At the HSE06 on r2SCAN+rVV10 geometries level, polar orthorhombic (Pca21) Hf0.5Zr0.5O2 with Sn on 6.25% of the cation sites ((001) film at -2% biaxial strain, one quasi-random Hf15Zr15Sn2O64 cell, lowest unconstrained path found for polarization reversal in 32 formula units) (remark: not checked against measurements; the path passes a structure below both polar states) shows an energy barrier to polarisation reversal, ΔEb of 34.2 meV per formula unit.
At the HSE06 on r2SCAN+rVV10 geometries level, vacancy-compensated Ba-doped Pca2₁ HfO2, Ba on 6.25% of cation sites and vacancies on 3.12% of O sites ((111)-oriented film at +2% biaxial strain, single Hf30Ba2O62 special quasirandom structure, lowest unconstrained polarization-switching path found for 32 formula units) (remark: not checked against measurements) shows an energy barrier to polarisation reversal, ΔEb of 52.1 meV per formula unit.
At the DFT-LDA level, wurtzite ZnO alloyed with Ca at 25% of the cation sites (film orientation (0001), biaxial strain +1%, one Zn36Ca12O48 SQS, switching path: uniform, via layered hexagonal) (remark: not checked against measurements) shows an energy barrier to polarisation reversal, ΔEb of 134.9 meV per formula unit, an energy of the switched state relative to the initial state, with the dopant sites unchanged of 4.8 meV per formula unit and a spontaneous polarization Ps (half the switched charge along c) of 67.7 μC cm⁻².
According to DFT (PBEsol), polar orthorhombic (Pca21) Hf0.75Zr0.25O2 with Gd on 12.5% of the cation sites and compensating vacancies on 3.12% of the O sites (stress-free, one quasi-random Hf21Zr7Gd4O62 cell, lowest unconstrained path found for polarization reversal in 32 formula units) (remark: not checked against measurements; its saddle is one of uniform reversal) has an energy barrier to polarisation reversal, ΔEb of 34.3 meV per formula unit.
According to DFT (PBEsol), ZrO2:Ti (Pca2₁, Ti on 12.5% of cation sites) ((111)-oriented film at 0% biaxial strain, single Zr28Ti4O64 special quasirandom structure, lowest unconstrained polarization-switching path found for 32 formula units) (remark: not checked against measurements) has an energy barrier to polarisation reversal, ΔEb of 20.4 meV per formula unit.
According to DFT-LDA, polar orthorhombic (Pca21) HfO2 with Sr on 3.12% of the cation sites and Ta on 6.25% of the cation sites (stress-free, one quasi-random Hf29Ta2SrO64 cell, uniform polarization reversal with oxygen crossing the cation planes, through Pbcm) (remark: not checked against measurements) has an energy barrier to polarisation reversal, ΔEb of 154.8 meV per formula unit, an energy of the switched state relative to the initial state, with the dopant sites unchanged of 0.0 meV per formula unit and a spontaneous polarization Ps (half the switched charge along c) of 67.2 μC cm⁻².
At the HSE06 on r2SCAN+rVV10 geometries level, polar orthorhombic (Pca21) Hf0.5Zr0.5O2 with Tm on 12.5% of the cation sites and compensating vacancies on 3.12% of the O sites (stress-free, one quasi-random Hf14Zr14Tm4O62 cell, lowest unconstrained path found for polarization reversal in 32 formula units) (remark: not checked against measurements) shows an energy barrier to polarisation reversal, ΔEb of 36.1 meV per formula unit.
According to HSE06 on r2SCAN+rVV10 geometries, polar orthorhombic (Pca21) Hf0.5Zr0.5O2 ((101) film at -1% biaxial strain, one quasi-random Hf16Zr16O64 cell, uniform polarization reversal with oxygen crossing the cation planes, through Pbcm) (remark: not checked against measurements) has an energy barrier to polarisation reversal, ΔEb of 171.5 meV per formula unit.
At the HSE06 on r2SCAN+rVV10 geometries level, wurtzite ZnO with Ce on 2.08% of the cation sites and compensating vacancies on 2.08% of the cation sites (stress-free, one quasi-random Zn46CeO48 cell, lowest unconstrained path found for polarization reversal in 48 formula units) (remark: not checked against measurements) shows an energy barrier to polarisation reversal, ΔEb of 47.4 meV per formula unit.
According to r2SCAN meta-GGA, wurtzite AlN with Y on 8.33% of the cation sites ((0001) film at 0% biaxial strain, one quasi-random Al44Y4N48 cell, lowest unconstrained path found for polarization reversal in 48 formula units) (remark: not checked against measurements) has an energy barrier to polarisation reversal, ΔEb of 71.2 meV per formula unit.
At the HSE06 on r2SCAN+rVV10 geometries level, wurtzite AlN with In on 8.33% of the cation sites and Y on 8.33% of the cation sites (stress-free, one quasi-random Al40In4Y4N48 cell, uniform polarization reversal through the layered hexagonal structure) (remark: not checked against measurements) shows an energy barrier to polarisation reversal, ΔEb of 260.5 meV per formula unit.
According to DFT-LDA, HfO2:Ce (Pca2₁, Ce on 12.5% of cation sites) ((001)-oriented film at +2% biaxial strain, single Hf28Ce4O64 special quasirandom structure, lowest unconstrained polarization-switching path found for 32 formula units) (remark: not checked against measurements; the path passes a structure below both polar states) has an energy barrier to polarisation reversal, ΔEb of 22.5 meV per formula unit.
According to HSE06 on r2SCAN+rVV10 geometries, oxygen-deficient ferroelectric o-phase ZrO2 (Pca2_1), uncompensated, O-site vacancy fraction 1.56% (Zr32O63 supercell of a (111) film at 0% biaxial strain, uniform switching path through Pbcm with oxygen crossing the cation planes) (remark: not checked against measurements) has an energy barrier to polarisation reversal, ΔEb of 159.5 meV per formula unit.
At the DFT-LDA level, wurtzite ZnO alloyed with Cd at 25% of the cation sites ((0001)-oriented film at -1% biaxial strain, single Zn36Cd12O48 special quasirandom structure, lowest unconstrained polarization-switching path found for 48 formula units) (remark: not checked against measurements) shows an energy barrier to polarisation reversal, ΔEb of 65.2 meV per formula unit.
At the DFT (PBEsol) level, La–Ce co-doped polar o-phase Hf0.5Zr0.5O2 (Pca2_1) with La on 6.25% and Ce on 3.12% of cation sites, compensated by vacancies on 1.56% of O sites (zero stress, single Zr15Hf14La2CeO63 SQS cell, homogeneous polarization switching with polar and spacer layers interchanged) (remark: not checked against measurements) shows an energy barrier to polarisation reversal, ΔEb of 40.8 meV per formula unit, an energy of the switched state relative to the initial state, with the dopant sites unchanged of 16.1 meV per formula unit and a spontaneous polarization Ps (half the switched charge along c) of 45.1 μC cm⁻².
According to DFT-LDA, vacancy-compensated Ba-doped Pca2₁ Hf0.5Zr0.5O2, Ba on 3.12% of cation sites and vacancies on 1.56% of O sites (Zr16Hf15BaO63 SQS (one configuration), (111) film strained biaxially by +1%, collective polarization reversal, anions crossing the cation planes, Pbcm-mediated) (remark: not checked against measurements) has an energy barrier to polarisation reversal, ΔEb of 150.1 meV per formula unit, an energy of the switched state relative to the initial state, with the dopant sites unchanged of 2.2 meV per formula unit and a spontaneous polarization Ps (half the switched charge along c) of 65.2 μC cm⁻².